## a-SiO₂ with a surface OH coverage of 4.1 per nm², reaction O-H* + Mo(NMe2)4 → O-Mo(NMe2)3* + HNMe2 (Mo(NMe2)4 = tetrakis(dimethylamido)molybdenum) at a full inhibitor layer of (dimethylamino)trimethylsilane (bound by SiMe3(NMe2) + H* → SiC3H9* + C2H7N; 2.8 per nm²), less one molecule per cell,, 1.45 nm² supercell, gas pressure 10 Pa
transition-state theory on HSE06-D3(BJ)//r2SCAN+rVV10 results
remark: not checked against measurements; from a constrained structure, not a true saddle; its electronic state is in doubt; one patch of a glass that a learned potential made; the slab has a lower form; with estimated vibrations
log10 of the net rate per site in s⁻¹, ignoring competing reactions (150 °C): -9.7
log10 of the net rate per site in s⁻¹, ignoring competing reactions (250 °C): -8.8
log10 of the net rate per site in s⁻¹, ignoring competing reactions (350 °C): -8.1